Calculated properties

Formula & Case & Functional & Remark & Equilibrium defect charge for any Fermi-level position in the band gap of 4H-SiC [e] \\
\hline
a C dangling bond (backed by three Si) with added H near the interface of SiO2 on the polar faces of 4H-SiC & 0.9 Å into the 4H-SiC from interface 2, the C face, (000-1), of 4H-SiC against SiO2 & HISS & one site in one model; shallow levels aren't counted; a lower structure may be missing & 0.00 \\